compound; symmetry; system; theory; remark; axial ⁴⁷Ti hyperfine coupling b (A∥ = a + 2b) [MHz]
HfO2; Pca21; Ti on Hf's site next to Y on Hf's site, charge 0, spin 1/2, about C1 symmetry, nucleus: Ti with 7 O at 1.88 to 2.29 Å, part of the defect, 2.15 Å from the atom with the most spin; r2SCAN on HSE06 geometries; "transition-metal guests' couplings missed their lab check; a lower, rearranged state exists; the electron may be partly the host's own; the orbital term is left out, and may be large; in a test radical the isotropic part was over 25% off the all-electron value"; -0.17
B1 magnesia; -; pair made of B substituting for Mg and Ti substituting for Mg, charge +1, spin 1, about C1 symmetry, nucleus: Ti with 6 O at 2.08 to 2.25 Å, part of the defect and with the most spin; PBEsol on HSE06 geometries; "transition-metal guests' couplings missed their lab check; the orbital term is left out, and may be large"; -6.74
baddeleyite (zirconium oxide); -; pair made of C substituting for O and Ti substituting for Zr, charge -1, spin 1/2, on the O site with 4 Zr at a mean 2.21 Å, about C1 symmetry, nucleus: Ti with 6 O at 1.91 to 2.42 Å and 1 C at 1.99 Å, part of the defect, 1.99 Å from the atom with the most spin; r2SCAN on HSE06 geometries; "transition-metal guests' couplings missed their lab check; this charge is never the stable one; the orbital term is left out, and may be large; in a test radical the isotropic part was over 25% off the all-electron value"; -0.61